[r²SCAN+rVV10] RbPbI3 [Pnma]: mean phonon frequency (Rb) = 57 cm-1, mean phonon frequency (Pb) = 60 cm-1, mean phonon frequency (I) = 64 cm-1
[r²SCAN] LiBO2 [I-42d]: mean phonon frequency (Li) = 441 cm-1, mean phonon frequency (B) = 840 cm-1, mean phonon frequency (O) = 586 cm-1
[r²SCAN] AgCrZrS4 [Imma]: mean phonon frequency (Ag) = 87 cm-1, mean phonon frequency (Cr) = 211 cm-1, mean phonon frequency (Zr) = 135 cm-1, mean phonon frequency (S) = 256 cm-1
[r²SCAN+rVV10] La3AlVSe7 [P63]: mean phonon frequency (La) = 104 cm-1, mean phonon frequency (Al) = 321 cm-1, mean phonon frequency (V) = 190 cm-1, mean phonon frequency (Se) = 140 cm-1
[r²SCAN] BaBiGaO₄ [P2₁/m]: mean phonon frequency (Ba) = 94 cm-1, mean phonon frequency (Bi) = 107 cm-1, mean phonon frequency (Ga) = 248 cm-1, mean phonon frequency (O) = 386 cm-1
[r²SCAN] Sr₂BiAlS₅ [Cmc2₁]: mean phonon frequency (Sr) = 106 cm-1, mean phonon frequency (Bi) = 83 cm-1, mean phonon frequency (Al) = 320 cm-1, mean phonon frequency (S) = 215 cm-1
[r²SCAN] MgHfN₂ [Pnma]: mean phonon frequency (Mg) = 318 cm-1, mean phonon frequency (Hf) = 167 cm-1, mean phonon frequency (N) = 523 cm-1
[r²SCAN+rVV10] YMnTe₃ [P2₁/m]: mean phonon frequency (Y) = 119 cm-1, mean phonon frequency (Mn) = 145 cm-1, mean phonon frequency (Te) = 94 cm-1
[r²SCAN] Na2CoSe2 [Ibam]: mean phonon frequency (Na) = 138 cm-1, mean phonon frequency (Co) = 169 cm-1, mean phonon frequency (Se) = 123 cm-1
[r²SCAN+rVV10] NiSiSe₃ [C2/m]: mean phonon frequency (Ni) = 202 cm-1, mean phonon frequency (Si) = 363 cm-1, mean phonon frequency (Se) = 159 cm-1
[r²SCAN] Ba₂HfZrN₄ [P4mm]: mean phonon frequency (Ba) = 91 cm-1, mean phonon frequency (Hf) = 166 cm-1, mean phonon frequency (Zr) = 237 cm-1, mean phonon frequency (N) = 428 cm-1
[r²SCAN] Ag₂Mn₂GeS₆ [C2/m]: mean phonon frequency = 192 cm-1, Debye temperature of the mean phonon frequency = 368 K, widest phonon gap = 0 cm-1, zero point energy = 35.7 meV/atom, isochoric specific heat at 298 K = 0.426 J/(g K)
[r²SCAN] CaRu₂P₂ [I4/mmm]: mean phonon frequency (Ca) = 174 cm-1, mean phonon frequency (Ru) = 197 cm-1, mean phonon frequency (P) = 321 cm-1
[r²SCAN] LaAsS [Pnma]: mean phonon frequency = 160 cm-1, Debye temperature of the mean phonon frequency = 307 K, widest phonon gap = 0 cm-1, zero point energy = 29.8 meV/atom, isochoric specific heat at 298 K = 0.288 J/(g K)
[r²SCAN+U] brownmillerite-type Sr₂MnAlO₅: mean phonon frequency (Sr) = 149 cm-1, mean phonon frequency (Mn) = 266 cm-1, mean phonon frequency (Al) = 482 cm-1, mean phonon frequency (O) = 410 cm-1
[r²SCAN] Sr(BF₄)₃ [P6₃/m]: mean phonon frequency (Sr) = 119 cm-1, mean phonon frequency (B) = 758 cm-1, mean phonon frequency (F) = 322 cm-1
[r²SCAN+U] Ca₂VO₃ [P3̄m1]: mean phonon frequency (Ca) = 256 cm-1, mean phonon frequency (V) = 237 cm-1, mean phonon frequency (O) = 387 cm-1
[r²SCAN] SrPdIn₄ [Cmcm]: mean phonon frequency (Sr) = 107 cm-1, mean phonon frequency (Pd) = 118 cm-1, mean phonon frequency (In) = 93 cm-1
[r²SCAN] AgCO₃ [C2/c]: mean phonon frequency (Ag) = 134 cm-1, mean phonon frequency (C) = 952 cm-1, mean phonon frequency (O) = 492 cm-1
[r²SCAN] Bi4Ge3O12 [I-43d]: mean phonon frequency (Bi) = 108 cm-1, mean phonon frequency (Ge) = 299 cm-1, mean phonon frequency (O) = 420 cm-1
[r²SCAN] Rb2Ti6O13 [C2/m]: mean phonon frequency (Rb) = 98 cm-1, mean phonon frequency (Ti) = 315 cm-1, mean phonon frequency (O) = 430 cm-1
[r²SCAN] β-potassium silanide [Pnma]: mean phonon frequency (K) = 101 cm-1, mean phonon frequency (Si) = 209 cm-1, mean phonon frequency (H) = 1081 cm-1
[r²SCAN+rVV10] MnZrSe₃ [P2₁/m]: mean phonon frequency (Mn) = 138 cm-1, mean phonon frequency (Zr) = 147 cm-1, mean phonon frequency (Se) = 143 cm-1
[r²SCAN+rVV10] Cs₂NiP₂S₆ [P2₁/c]: mean phonon frequency (Cs) = 54 cm-1, mean phonon frequency (Ni) = 145 cm-1, mean phonon frequency (P) = 419 cm-1, mean phonon frequency (S) = 233 cm-1